DFT (PBEsol) predicts that P substituting for N (site 3 of 4) in V2W3CN4 in Amm2 (1 in 20) has an electronic density of states near the Fermi level (within about 0.4 eV) of 0.370 states/eV per atom. DFT (LDA) predicts that Sr2GaTe4 in P21/m has an electronic density of states near the Fermi level (within about 0.4 eV) of 0.096 states/eV per atom.